{"formula": "cubic Ru4Nd3Ge13", "sg": "Pm-3n, No. 223", "xc": "r2SCAN", "remark": "metallic, and in good metals electrons carry most of the heat", "B/G": 1.98, "longitudinal sound velocity [km s⁻¹]": 4.98, "vt [km s⁻¹]": 2.74, "vm [km s⁻¹]": 3.05, "θ_Debye [K]": 341, "minimum lattice thermal conductivity κ_min [W/mK]": 0.82}